1. trigonal W4Se5Te3 (space group #156): HSE calculated maximum bandgap in the neighbourhood of the Fermi energy 1.110 eV, calculated highest occupied to lowest unoccupied eigenvalue gap 1.110 eV
2. orthorhombic NaAgSc2TeSe3 (space group #47): GGA-PBEsol volume per atom 21.9 Å3/atom
3. Sb2STe2 (space group R3m): DFT-LDA (remark: doubtful) electron effective mass 0.13 m₀
4. PbCdPF (space group P4/nmm): r2SCAN+rVV10 lattice constant a 4.181 Å, c-axis length 9.088 Å